rock-salt ZrC, (001) surface plane, thickness t = 9.3 Å; PBEsol; surface energy per unit area: 1.85 J m⁻²; vs experiment: ZrC (Fm-3m): mean surface energy 0.9 J/m²
AlIn4P5 (R3m, #160), (11-20) surface plane, thickness t = 8.3 Å; r2SCAN (remark: doubtful: it includes the strain energy of another functional's geometry); surface energy per unit area: 0.73 J m⁻²
LiC (Immm), (100) surface, 5.4 Å film; PBE; surface energy per unit area: 0.49 J m⁻²
ZrCoBi (F-43m), (110) surface, 8.8 Å film; PBEsol (remark: doubtful: it includes the strain energy of another functional's geometry); surface energy per unit area: 1.65 J m⁻²
B1 InN, (001) surface plane, thickness t = 11.6 Å; rev-vdW-DF2 (remark: doubtful: it includes the strain energy of another functional's geometry); surface energy per unit area: 0.95 J m⁻²
SnKCsCl6 (F-43m, #216), (110) surface plane, thickness t = 3.7 Å; PBE; surface energy per unit area: 0.09 J m⁻²
NaCl-type TlBr, (001) surface plane, thickness t = 13.5 Å; PBE; surface energy per unit area: 0.06 J m⁻²
AlRbO2 (Pna21, #33), (010) surface plane, thickness t = 4.0 Å; PBE; surface energy per unit area: 1.03 J m⁻²
PtHfSi (Pnma, #62), (110) surface plane, thickness t = 6.7 Å; PBEsol; surface energy per unit area: 2.40 J m⁻²
Ni3Sn4 (C2/m), (001) surface, 15.3 Å film; PW91 (remark: doubtful: it includes the strain energy of another functional's geometry); surface energy per unit area: 0.84 J m⁻²
Cu3Au-type LiAu3, (111) surface plane, thickness t = 4.6 Å; PBE (remark: doubtful: it includes the strain energy of another functional's geometry); surface energy per unit area: 0.76 J m⁻²
K2HgO2 (I4/mmm), (100) surface, 7.8 Å film; PBE (remark: doubtful: it includes the strain energy of another functional's geometry); surface energy per unit area: 0.38 J m⁻²